First-principles data

r2SCAN gives beta-HfMo2O8 (space group C2/c) (+2% biaxial strain in the (001) plane, other dimensions held) a lowest zone-centre optic mode frequency (negative when imaginary) of 69.05 cm^-1. PBEsol+DMFT predicts that Ca2CoO3 (space group P-3m1) has a maximum long-time d-shell magnetic moment in the paramagnetic phase of 2.889 μB and a largest instantaneous d-electron local moment of 2.910 μB. r2SCAN predicts that KRhSe2 (space group P-3m1) (with the lattice vectors of KRhS2) has a calculated band gap of 1.20 eV. MACE-MPA-0 (machine-learned potential) gives Na2NbO4Tl (space group I-42m) (remark: doubtful: it relaxed to a cell whose proportions differ from the given one's by over 8%) a lowest zone-centre optic mode frequency (negative when imaginary) of 49.74 cm^-1. PBEsol gives GaAl2As3 (space group Imm2) (at 1 GPa) a lowest zone-centre optic mode frequency (negative when imaginary) of 79.01 cm^-1, a Tr(κL)/3 at 300 K of 40.69 W m⁻¹ K⁻¹ and a mean phonon thermal conductivity κph at 300 K, excluding phonon-isotope scattering of 41.07 W m⁻¹ K⁻¹. PBE0 gives LaO8Si2Ta (space group I-4) a calculated band gap of 5.43 eV. vdW-DF3-opt1 predicts that Hf2CCd (space group R3m) has an average volume per atom of 17.1 Å3/atom. Experiment gives Ga2O3 (β, monoclinic, C2/m) a static permittivity of 10. r2SCAN gives gallium oxide (space group R-3) a low-frequency dielectric constant of 13.9.